SnTe₂ [Pa3̄], +1.5% equibiaxial strain in (111) by BLYP (remark: doubtful) -> DOS within ~0.4 eV of EF 0.509 states/eV per atom
HfSc₅N₆ [C2/m], uniaxial strain ∥ [100]: -1.5%, transverse dimensions constant by TM -> DOS within ~0.4 eV of EF 0.122 states/eV per atom
VSe5 [Cmcm], spins ferromagnetic by vdW-DF-cx (remark: doubtful) -> DOS within ~0.4 eV of EF 0.273 states/eV per atom
Hg₃SnCd₂Te₆ [Cm] by r2SCAN -> DOS within ~0.4 eV of EF 0.317 states/eV per atom
Nb₄Hf₃N₇ [C2/m] by r2SCAN+SOC -> DOS within ~0.4 eV of EF 0.214 states/eV per atom
V4AgAuS8 [Cm], at 4.5 GPa by r2SCAN -> DOS within ~0.4 eV of EF 0.553 states/eV per atom
SnSiFe₆Ge₄ [P6/mmm] by r2SCAN (remark: doubtful) -> DOS within ~0.4 eV of EF 0.559 states/eV per atom
CoMoNb [P1] by HSE06 -> DOS within ~0.4 eV of EF 0.684 states/eV per atom